Sn₂CuPt [No. 58], -3% biaxial strain in the (001) plane
functional: DFT-PBE
volume: 19.5 Å³/atom